Task: estimate the r2SCAN result for a neutral Ar interstitial defect in tetragonal Pd₅Y₂Si₂ (#123) (36-atom cell, from the pure elements).
Answer: defect formation energy 7.8 eV

Task: estimate the r2SCAN+D3(BJ) result for a 2D slab of triclinic Sb₂SeTe₂ (#2) (2 layers).
Answer: ionisation energy 5.0 eV

Q: What does rVV10 give for Tl on the In site in trigonal InSrP (#156) (1 in 9)?
A: The calculated largest Eg near the Fermi energy is 0.679 eV and the calculated highest occupied to lowest unoccupied eigenvalue gap is 0.679 eV.

Task: estimate the HSE06 result for orthorhombic tin sesquiselenide (0 1 0) (#62) (8.0 Å film) (remark: doubtful: the cells may differ in a second way, such as a distortion that only some of them made, so their differences needn't come from the stated change).
Answer: ionisation energy 6.1 eV